{"formula": "Zr(NMe2)4 adsorbed on bare Si(100), with buckled dimers (p(2×2))", "case": "coverage 0.85 per nm², intact", "xc": "r²SCAN+rVV10", "E_def,surf [eV]": 0.72, "energy cost of distorting the adsorbate from its free geometry to its adsorbed geometry [eV]": 2.83, "interaction energy (E_int) of the distorted fragments, adsorbate and surface [eV]": -7.96, "ΔE_c,nl on adsorption (nonlocal dispersion term) [eV]": -0.86}